First-principles data

Q: What does r²SCAN give for AuAg3 (space group P-6m2)?
A: The basal-plane ρe-ph at room temperature is 2.526 μΩ·cm, the 300 K lattice-scattering resistivity along c is 3.268 μΩ·cm, the dimensionless electron–phonon coupling λel-ph is 0.187 and the 300 K electron mean free path is 33.81 nm.